Task: estimate the rMS-RPBEl result for Sr2PtO4 in Cmmm, no. 65 (at the lattice parameters of Ca2PtO4).
Answer: calculated direct gap Eg,dir 1.316 eV

Task: estimate the rigid-ion Morse (force field) result for TiGeO4 in I-4m2, no. 119 (under biaxial strain of -3% in the (001) plane).
Answer: elastic strain energy 21.48 meV per atom and average in-plane stress (σxx + σyy)/2 (tensile > 0) -10.54 GPa

Task: estimate the WC result for K2SBr6 in Fm-3m (remark: doubtful).
Answer: directionally averaged hole effective mass (harmonic mean) 0.938 m_e

Task: estimate the r2SCAN+D3(BJ) result for LiNCO in Cmcm.
Answer: calculated bandgap 4.8 eV

Task: estimate the PBEsol result for Ba2MgSi in Amm2, no. 38.
Answer: volume per atom 36 Å^3/atom

Q: What does r2SCAN+D3(BJ)-ATM give for V2RhSi2 in P4/mbm, no. 127 (at the lattice parameters of Ti2RhSi2)?
A: The magnetic moment per atom is 0.6 Bohr magnetons per atom.

Task: estimate the PBEsol result for ordered Sn0.5Ge0.5 in P-3m1, no. 164 (under biaxial strain of +1.6% in the (0001) plane).
Answer: DOS within ~0.2 eV of EF 0.237 states/eV per atom, average band velocity magnitude at EF 3.989 10⁵ m/s, elastic strain energy 4.134 meV per atom and average in-plane stress (σxx + σyy)/2 (tensile > 0) 1.392 GPa

Task: estimate the HSE06 result for Zr3N2 in R-3m, no. 166.
Answer: volume per atom 14 Å^3/atom

Q: What does r2SCAN give for CdHg2Se2Te in Imm2, no. 44 (at the lattice parameters of MgHg2Se2Te) (remark: without LO-TO splitting)?
A: The highest Γ-point phonon frequency is 184 cm-1.

Task: estimate the HSE06 result for CoNi2Ag in R-3m, no. 166 (remark: doubtful: the cell isn't fully relaxed).
Answer: volume per atom 14 Å^3/atom

Task: estimate the HSE06 result for hexagonal H4NF.
Answer: calculated direct gap Eg,dir 8.118 eV

Task: estimate the HSEsol result for W2Nb2GeSi7 in P4mm, no. 99.
Answer: calculated bandgap 0.0 eV

Q: What does PBEsol give for CsScTe2 in C2/c, no. 15 (remark: doubtful)?
A: The static dielectric constant ε0 is 9.

Task: estimate the HISS+SOC result for SnMoTe4 in Cm, no. 8.
Answer: DOS within ~0.2 eV of EF 0.400 states/eV per atom

Q: What does r2SCAN give for Mg2Y2LuIn in P-3m1, no. 164 (under biaxial strain of +1.5% in the (0001) plane)?
A: The volume per atom is 27 Å^3/atom.

Q: What does HSEsol give for InGa3N2As2 in R3m?
A: The calculated bandgap is 0.0 eV.